Calculated properties

Q: What does Boltzmann equation in r2SCAN+D4 give for rhombohedral bismuth telluride (Bi<sub>10</sub>Te<sub>3</sub>) in No. 166 (remark: without scattering by electrons; metallic, and in good metals electrons carry most of the heat; the lattice part leaves out scattering by electrons, so may be too high)?
A: The directionally averaged lattice thermal conductivity κ<sub>L</sub> at room temperature from the r2SCAN phonon BTE is 1.54 W/(m K).